Crystal; Theory; Remark; Result
OsRu on amorphous Al2O3; r2SCAN; a learned potential made the glass; "metal work function after separation from the dielectric 4.60 eV; unrelaxed work of separation 1.72 J/m²"
CoSi2 on top of AlSb(110); r2SCAN; -; interfacial energy γ 1.33 J/m²
AgAlSe2(101) covered by FePt(101); r2SCAN+rVV10 with HSE06 band edges; this method failed a lab check: a barrier's change between two metals on one substrate; "Ec − EF at the interface 0.745 eV; EF − Ev at the interface 1.57 eV"
Ge–Si0.34375Ge0.65625 heterointerface, coherently strained to (001)-oriented Si0.75Ge0.25; HSE06 + SOC; -; "conduction-band offset (Si0.34375Ge0.65625 minus Ge) -0.155 eV; valence-band offset (Ge minus Si0.34375Ge0.65625) 0.361 eV; calculated energy gap of Ge 0.583 eV; calculated energy gap of Si0.34375Ge0.65625 0.789 eV"
ZnGa2Te4(100) covered by Mo2N(001); r2SCAN+rVV10 with HSE06 band edges; this method failed a lab check: a barrier's change between two metals on one substrate; "Ec − EF at the interface 0.991 eV; EF − Ev at the interface 0.548 eV"
ThO2(111)/Si(111) junction; r2SCAN+rVV10 with HSE06 band edges; -; "valence-band offset (ThO2 minus Si) -4.16 eV; conduction-band offset (ThO2 minus Si) 0.754 eV"
Ba0.5Sr0.5Zr0.5Sn0.5O3/Sr0.5Pb0.5SnO3 on Ba0.5Sr0.5Zr0.5Sn0.5O3(001); a dielectric-dependent hybrid + SOC; this method failed a lab check: barrier for electrons; conduction-band offset (Sr0.5Pb0.5SnO3 minus Ba0.5Sr0.5Zr0.5Sn0.5O3) -2.50 eV
TiAl3(112)/ferroelectric orthorhombic HfO2(110) stack, fit 2; r2SCAN+rVV10; -; "shortest distance across the interface 1.89 angstrom; interfacial dipole energy 1.48 eV"
Gd3Si5 on top of Si(111); r2SCAN; -; interfacial energy γ 0.281 J/m²
NiGa on top of InGaP2(001); r2SCAN with HSE06 band edges; "this method failed a lab check: a barrier's change between two contacts on one III–V crystal; this method failed a lab check: a barrier's change between two nitrides or other such compounds on Si or Ge"; "Ec − EF at the interface 0.770 eV; EF − Ev at the interface 0.963 eV"
Al(111)/MnBi(10-10) stack; r2SCAN+rVV10; -; "interfacial work of separation 1.01 J/m²; shortest distance across the interface 2.67 angstrom; contact potential difference Φ(Al) − Φ(MnBi) -0.273 eV"
Bi2O3(010)/BeSe(110) junction, fit 2; r2SCAN+rVV10 with HSE06 band edges; -; "valence-band offset (Bi2O3 minus BeSe) -0.977 eV; conduction-band offset (Bi2O3 minus BeSe) -1.25 eV"